{"compound": "Ba2Hf3O8", "space_group": "C2/m", "system": "Al_Hf, site 4h at 0 0.26 0.5, in the growth that favours it most", "method": "r2SCAN with HSE06 band edges", "defect formation energy ΔH_D,q (q = 0, E_F = E_V) [eV]": 1.76, "defect formation energy ΔH_D,q (q = -1, E_F = E_V) [eV]": 2.86}
{"compound": "PbB4O7 (lead tetraborate)", "space_group": "Pmn2_1", "system": "Ge_B, site 4b at 0.12 0.67 0.49, in the growth that favours it most", "method": "r2SCAN with HSE06 band edges", "remark": "further charges may be stable", "defect formation energy ΔH_D,q (q = +1, E_F = E_V) [eV]": -1.09}
{"compound": "YSnF7", "space_group": "P21/c", "system": "Y on Sn's site, in the growth that favours it most", "method": "r2SCAN with HSE06 band edges", "remark": "further charges may be stable", "defect formation energy ΔH_D,q (q = 0, E_F = E_V) [eV]": 1.56}
{"compound": "La2OSeF2", "space_group": "R-3m", "system": "F_O, in the growth that favours it most", "method": "r2SCAN with HSE06 band edges", "defect formation energy ΔH_D,q (q = +1, E_F = E_V) [eV]": -2.67}
{"compound": "BaLa2Sc2O7", "space_group": "P42/mnm", "system": "La on Ba's site, in the growth that favours it most", "method": "r2SCAN with HSE06 band edges", "remark": "further charges may be stable", "defect formation energy ΔH_D,q (q = +1, E_F = E_V) [eV]": -3.63}
{"compound": "Y6SeO12", "space_group": "R-3", "system": "Y_i, in equilibrium with the phases into which the crystal would decompose", "method": "r2SCAN with HSE06 band edges", "remark": "further charges may be stable", "defect formation energy ΔH_D,q (q = +3, E_F = E_V) [eV]": -0.18}
{"compound": "orthorhombic-I zirconia", "space_group": "Pbca", "system": "Hf_Zr, in the growth that favours it most", "method": "r2SCAN with HSE06 band edges", "remark": "further charges may be stable", "defect formation energy ΔH_D,q (q = 0, E_F = E_V) [eV]": 0.05}
{"compound": "cubic Y2O3", "space_group": "Ia-3", "system": "C on Y's site, site 24d at 0.28 0 0.25, in the growth that favours it most", "method": "r2SCAN with HSE06 band edges", "defect formation energy ΔH_D,q (q = +1, E_F = E_V) [eV]": 0.60, "defect formation energy ΔH_D,q (q = 0, E_F = E_V) [eV]": 4.96, "defect formation energy ΔH_D,q (q = -1, E_F = E_V) [eV]": 7.81, "defect formation energy ΔH_D,q (q = -2, E_F = E_V) [eV]": 12.90, "defect formation energy ΔH_D,q (q = -3, E_F = E_V) [eV]": 18.04}
{"compound": "BaAgScSe3", "space_group": "P21/m", "system": "Mn on Sc's site, in the growth that favours it most", "method": "r2SCAN+rVV10 with HSE06 band edges", "defect formation energy ΔH_D,q (q = +2, E_F = E_V) [eV]": 1.17, "defect formation energy ΔH_D,q (q = +1, E_F = E_V) [eV]": 0.68, "defect formation energy ΔH_D,q (q = 0, E_F = E_V) [eV]": 0.61, "defect formation energy ΔH_D,q (q = -1, E_F = E_V) [eV]": 0.90}
{"compound": "triclinic La2W2O9", "system": "V_W, site 2i at 0.22 0.94 0.27, in the growth that favours it most", "method": "r2SCAN with HSE06 band edges", "defect formation energy ΔH_D,q (q = +1, E_F = E_V) [eV]": 4.35, "defect formation energy ΔH_D,q (q = 0, E_F = E_V) [eV]": 6.67, "defect formation energy ΔH_D,q (q = -1, E_F = E_V) [eV]": 8.02, "defect formation energy ΔH_D,q (q = -2, E_F = E_V) [eV]": 10.26, "defect formation energy ΔH_D,q (q = -3, E_F = E_V) [eV]": 12.97, "defect formation energy ΔH_D,q (q = -5, E_F = E_V) [eV]": 18.91}
{"compound": "Y2ScInS6", "space_group": "R3", "system": "Mn_Sc, in the growth that favours it most", "method": "r2SCAN with HSE06 band edges", "defect formation energy ΔH_D,q (q = +5, E_F = E_V) [eV]": -0.69, "defect formation energy ΔH_D,q (q = +4, E_F = E_V) [eV]": -1.07, "defect formation energy ΔH_D,q (q = +3, E_F = E_V) [eV]": -1.26, "defect formation energy ΔH_D,q (q = +2, E_F = E_V) [eV]": -0.35, "defect formation energy ΔH_D,q (q = +1, E_F = E_V) [eV]": -0.16, "defect formation energy ΔH_D,q (q = 0, E_F = E_V) [eV]": 0.77}
{"compound": "Ba2OSe", "space_group": "Pmn2_1", "system": "F_O, in the growth that favours it most", "method": "r2SCAN+rVV10 with HSE06 band edges", "remark": "further charges may be stable", "defect formation energy ΔH_D,q (q = +1, E_F = E_V) [eV]": -2.31, "defect formation energy ΔH_D,q (q = 0, E_F = E_V) [eV]": 0.57}